Calculated properties

When the (010) facet of In2ScN3 (space group Immm) (film 4.6 angstroms in thickness) is calculated with DFT-HSE06, the CBM depth below vacuum is 3.09 eV.
When Hf substituting for Ca (6-fold site) in Ca3Zn (space group Cmcm) (1 in 18) is calculated with optB88-vdW, the electronic density of states near the Fermi level (within about 0.4 eV) is 1.105 states/eV per atom.
We ran DFT-HSE06 on Hg on the Ga site (Hg_Ga) (next to 1 Ga and 3 Ir) in Ga3IrSc3 (space group C2/m) (1 out of 18) and found that its electronic density of states near the Fermi level (within about 0.4 eV) is 0.468 states/eV per atom.
We ran DFT-r2SCAN on the (10-10) facet of Al3Cu2NiZr3 (space group P-62m) (film 16.9 angstroms in thickness) and found that its WF is 3.33 eV.
We ran TASK on S on the Te site (S_Te) (site 3 of 3) in magnesium telluride (MgTe) (space group R3m) (1 out of 12) and found that its calculated maximum gap around the Fermi energy is 4.373 eV and its calculated energy gap between occupied and unoccupied states is 4.373 eV. In the lab, undoped MgTe (zincblende, F-43m) shows a band gap of 3.4 eV (direct, low temperature).
We ran DFT-HSE06 on a neutral F vacancy (site 2 of 3) in Mn3ZnF8 (space group C222) (36-atom cell, from the pure elements) (remark: not the ground state) and found that its formation energy E_f is 5.78 eV.
We ran DFT-HSE06 on a (100)-cut slab of AlGa2MgCa (thickness ~11 Å, In replacing the outermost Al atoms) and found that its calculated band gap is 0.00 eV.
We ran DFT-PBEsol on the (001) facet of Cu8Pt2Rh (space group C2/m) (film 11.1 angstroms in thickness) and found that its surface energy σ is 2.14 J/m2.
When calcium wolframate (CaWO4) (space group I41/amd) is calculated with DFT-PBEsol, the calculated band gap is 4.40 eV.
When SnAg2BaS3Se (space group P1) is calculated with MACE-MPA-0 (machine-learned potential), the formation energy is -0.77 eV atom⁻¹.
We ran vdW-DF-cx on a neutral Mg antisite on the Zn site (Mg_Zn) in GaZnMg6 (space group C2/m) (supercell of 32 atoms) and found that its electronic density of states near the Fermi level (within about 0.4 eV) is 0.392 states/eV per atom.
When a neutral Cu interstitial (Cu_i) in Ga6InP2As5 (space group Imm2) (supercell of 28 atoms) is calculated with optB88-vdW, the calculated maximum gap around the Fermi energy is 0.322 eV and the calculated energy gap between occupied and unoccupied states is 0.000 eV.